{"compound": "Ag3 Au2 Y3", "space_group": "No. 189", "method": "DFT (r2SCAN)", "bulk modulus [GPa]": 82}
{"compound": "Cu6 In1", "space_group": "No. 148", "method": "DFT (r2SCAN)", "computed band gap [eV]": 0.00}
{"compound": "Cd1 I4 Mn1", "space_group": "No. 12", "method": "r2SCAN+U+rVV10", "net magnetization [μB/atom]": 0.00}
{"compound": "Al1 Ba1 Mg1", "space_group": "No. 139", "method": "DFT (r2SCAN)", "average volume of barium atoms by Bader partitioning [Å³]": 34.7, "average volume of magnesium atoms by Bader partitioning [Å³]": 11.6, "average volume of aluminum atoms by Bader partitioning [Å³]": 49.8}
{"compound": "Co1 Sn4", "space_group": "No. 43", "method": "DFT (r2SCAN)", "electronic DOS at the Fermi energy [per eV per atom]": 0.49}
{"compound": "Ga3 Ir2 Rh1 Zr3", "space_group": "No. 189", "method": "DFT (r2SCAN)", "electric field gradient Vzz at Ga [×10²¹ V/m²]": 3.41, "ηQ(Ga)": 0.13, "Ga quadrupolar coupling constant CQ (absolute value) [MHz]": 14.1, "position of the highest-frequency peak in the gallium NQR spectrum [MHz]": 7.07}
{"compound": "Cu3Co3Se8", "space_group": "R-3m", "method": "DFT (r2SCAN)", "Cu 3d PDOS per atom integrated over occupied states": 9.6, "EF-referenced center of mass of the occupied Cu 3d partial DOS [eV]": -3.01, "Co 3d PDOS per atom integrated over occupied states": 7.7, "EF-referenced center of mass of the occupied Co 3d partial DOS [eV]": -1.85, "Se 4p PDOS per atom integrated over occupied states": 4.5, "EF-referenced center of mass of the occupied Se 4p partial DOS [eV]": -3.71}
{"compound": "letovicite (N3H13S2O8)", "method": "r2SCAN+rVV10", "closest N–H contact distance [angstrom]": 1.02, "closest H–O contact distance [angstrom]": 1.21, "closest S–O contact distance [angstrom]": 1.46}
{"compound": "Ba4GaI2Br", "space_group": "P2/m", "method": "r2SCAN+rVV10", "formation energy from the elements [eV/atom]": -1.42}
{"compound": "As2 Cs3 Lu1", "space_group": "No. 72", "method": "r2SCAN with spin–orbit coupling", "r2SCAN band gap with spin-orbit coupling [eV]": 1.04}
{"compound": "Si2 V3", "space_group": "No. 127", "method": "DFT (r2SCAN)", "R at λ = 450 nm [%]": 49, "R at λ = 550 nm [%]": 52, "R at λ = 633 nm [%]": 54, "R at λ = 650 nm [%]": 55}
{"compound": "Au1 Br1 I1", "space_group": "No. 2", "method": "r2SCAN+rVV10", "Au 5d PDOS per atom integrated over occupied states": 9.5, "EF-referenced center of mass of the occupied Au 5d partial DOS [eV]": -3.91, "I 5p PDOS per atom integrated over occupied states": 5.1, "EF-referenced center of mass of the occupied I 5p partial DOS [eV]": -3.14, "Br 4p PDOS per atom integrated over occupied states": 5.4, "EF-referenced center of mass of the occupied Br 4p partial DOS [eV]": -3.16}
{"compound": "Mn6O7F5", "space_group": "P1", "method": "r2SCAN+U", "atomic volume [Å^3/atom]": 11.0}
{"compound": "Si6 Ta5 V5", "space_group": "No. 38", "method": "DFT (r2SCAN)", "shortest V–V distance [angstrom]": 2.45, "closest V–Si contact distance [angstrom]": 2.49, "closest Ta–Si contact distance [angstrom]": 2.57}
{"compound": "Br8 Ca1 Pb2 Sn1", "space_group": "No. 10", "method": "r2SCAN+rVV10", "average partial charge on calcium by Bader partitioning [e]": 1.57, "average partial charge on lead by Bader partitioning [e]": 1.23, "average partial charge on tin by Bader partitioning [e]": 1.23, "average partial charge on bromine by Bader partitioning [e]": -0.66}
{"compound": "Cs3 Mo3 Nd1 O12", "space_group": "No. 62", "method": "DFT (r2SCAN)", "average partial charge on cesium by Bader partitioning [e]": 0.90, "average partial charge on neodymium by Bader partitioning [e]": 2.34, "average partial charge on molybdenum by Bader partitioning [e]": 2.69, "average partial charge on oxygen by Bader partitioning [e]": -1.09}
{"compound": "Na3 O6 Sb1 Sr2", "space_group": "No. 12", "method": "DFT (r2SCAN)", "elastic stiffness C46 [GPa]": -14.8}
{"compound": "Ca6 Cu1 Zn5", "space_group": "No. 65", "method": "DFT (r2SCAN)", "computed band gap [eV]": 0.00}
{"compound": "Al4 Ca2 In1 Zn3", "space_group": "No. 115", "method": "DFT (r2SCAN)", "unscreened Drude plasma energy [eV]": 5.01, "lowest unscreened intraband plasma energy over electric-field directions [eV]": 3.27, "ħω of the lowest plasmon [eV]": 12.75, "absorptance averaged over the solar spectrum in the opaque limit [%]": 40, "T_lum (film thickness 10 nm) [%]": 17, "spectral width of the hyperbolic regime [eV]": 0.00}
{"compound": "Al2 Au1 Ni1", "space_group": "No. 123", "method": "DFT (r2SCAN)", "Drude plasma frequency [eV]": 7.12, "√⟨v_F²⟩ [×10⁵ m/s]": 10.9, "ρλ [×10⁻¹⁶ Ω m²]": 11.0, "plasma frequency along the direction where it is lowest [eV]": 6.92, "Drude plasma energy (maximum over directions) [eV]": 7.21, "resistivity × MFP along the best axis [×10⁻¹⁶ Ω m²]": 10.5}
{"compound": "carbon nitride imide (C2HN3)", "method": "DFT (r2SCAN)", "closest H–N contact distance [angstrom]": 1.02, "closest C–N contact distance [angstrom]": 1.45}
{"compound": "Ir1 O6 Pd1 V1", "space_group": "No. 163", "method": "DFT (r2SCAN)", "formation energy from the elements [eV/atom]": -1.33}
{"compound": "Ag15 In1 Sn4", "space_group": "No. 123", "method": "DFT (r2SCAN)", "λ_dip (reflectance) [nm]": 500, "dip reflectance [%]": 56}
{"compound": "Au1 Ga3 La2", "space_group": "No. 69", "method": "DFT (r2SCAN)", "atomic volume [Å^3/atom]": 24.1}